DFT results

At the rVV10 level, triclinic C₂₂H₁₂N₂O₂S in P1̄ (at 1.5 GPa) shows a lowest optical phonon at the zone centre (negative if imaginary) of 44.36 cm⁻¹.

At the HSE level, orthorhombic AgZn₂GaS₄ in Fmm2 shows a lattice constant a of 7.890 Å, a lattice constant b of 7.890 Å, a lattice constant c of 10.68 Å, a density of 4.361 g/cm³ and a mean distance to the nearest neighbour of 2.334 Å.